{"compound": "monoclinic SnGe2Si3N8", "space_group": "C2/m, no. 12", "method": "PBEsol", "remark": "doubtful", "mean clamped-ion dielectric constant": 6.272}
{"compound": "Y5Si3Ge", "space_group": "P63/mcm", "method": "PBE", "lowest optical phonon frequency at Γ (imaginary shown as negative) [cm-1]": 52.37}